HfZr4N5 [R-3m]
functional: PBEsol
elastic shear modulus: 167 GPa
modulus of elasticity in tension: 416 GPa

zirconium aluminum carbide Zr5Al3C [P63/mcm, No. 193]
functional: r2SCAN
crystal density: 5.41 g cm⁻³
E_hull (compound itself excluded from the hull): 61 meV/atom
cohesive energy Ec: 5.77 eV per atom
total DOS at the Fermi energy: 0.68 per eV per atom

AlB4BiGa2O12 [C2, No. 5]
functional: r2SCAN
crystal density: 5.30 g cm⁻³
E_hull (compound itself excluded from the hull): 8 meV/atom
cohesive energy Ec: 5.93 eV per atom

strontium indium iridium oxide Sr3InIrO6 [R-3c, No. 167]
functional: r2SCAN
crystal density: 7.15 g cm⁻³
E_hull (compound itself excluded from the hull): -3 meV/atom
cohesive energy Ec: 5.21 eV per atom

CdHIS [P63mc, No. 186]
functional: r2SCAN+rVV10
elastic shear modulus: 10 GPa
modulus of elasticity in tension: 26 GPa

zinc hexafluorostannate [R-3, No. 148]
functional: r2SCAN+U
K0: 26 GPa

Tb-Zn-Sn compound TbZnSn [P63/mmc, No. 194]
functional: r2SCAN
elastic shear modulus: 50 GPa
modulus of elasticity in tension: 122 GPa

BaIn2Sb4 [Pnma]
functional: r2SCAN
crystal density: 6.07 g cm⁻³
E_hull (compound itself excluded from the hull): 18 meV/atom
cohesive energy Ec: 2.94 eV per atom
experiment: density 6.327 g/cm³ (orthorhombic, calculated from lattice parameters)